Simulation summary

Al2 O1 Sc6 in #225 | SCAN+rVV10 | formation energy -0.99 eV atom⁻¹
M-terbium orthotantalate, (010) slab, 5.5 Å thick film | HSE12 | electron affinity (EA) 2.28 eV
In3 S4 Se2 Y3 in #1 | DFT-PBEsol | formation energy -1.37 eV atom⁻¹
Si1 V7 in #139, (100) slab, 6.3 Å thick film | MACE-MPA-0 (machine-learned potential) | surface energy 2.38 J m⁻²
Au1 Ba1 O2 in #12, (110) slab, 8.8 Å thick film | PBEsol+D3(BJ) (remark: doubtful: it includes the strain energy of another functional's geometry) | surface energy 1.50 J m⁻²
Cl6 Cr1 Na1 Tl2 in #164 | DFT (r2SCAN) | magnetization M 0.30 μB per atom
C1 N2 Ta6 in #164, V(Ta)⁰ (site 2 of 3), 36-atom supercell, referenced to the pure elements | MACE-MPA-0 (machine-learned potential) | defect formation enthalpy ΔHf 2.37 eV
Cd2 Mg1 Se3 in #164, (101̄0) slab, 6.8 Å thick film | HSEsol | electron affinity (EA) 3.58 eV
stannite Cu₂CdSiTe₄, (100) slab, 15.2 Å thick film | DFT-PBEsol | surface energy 0.63 J m⁻²
Ge2 Mg3 in #96, (101) slab, 9.9 Å thick film | hybrid DFT (HSE06) | electron work function 3.90 eV
Ag1 Al1 Sr2 in #11, (010) slab, 7.0 Å thick film | DFT-PBEsol | surface energy 0.67 J m⁻²
Cu1 Ni8 in #139, (110) slab, 20.8 Å thick film | DFT-PBEsol | surface energy 2.68 J m⁻²